| Formula | Space group | Functional | Result |
|---|---|---|---|
| trigonal Ba6NiCu | P-31c | r2SCAN | magnetisation μ_0M 0.013 T; spin polarisation P(E_F) 1 % |
| monoclinic Li2VO2F2 | Cm | r2SCAN+U | magnetisation μ_0M 0.17 T |
| cubic Y12Ni6Pt | Im-3 | r2SCAN | magnetisation μ_0M 0.10 T; spin polarisation P(E_F) -19 % |
| AgNiNpO6 | P-31c | r2SCAN+U | magnetisation μ_0M 0.012 T; spin polarisation P(E_F) 7 % |
| MnSb3(PO4)6 | P1 | r2SCAN+U | magnetisation μ_0M 0.11 T |
| rhombohedral Gd3Ag2Al7 | R-3m | r2SCAN | magnetisation μ_0M 1.10 T; spin polarisation P(E_F) -19 % |
| orthorhombic SnVO4 | Cmmm | r2SCAN+U | magnetisation μ_0M 0.18 T |
| rhombohedral Sc3MnRh4 | R-3m | r2SCAN | magnetisation μ_0M 0.42 T; spin polarisation P(E_F) 23 % |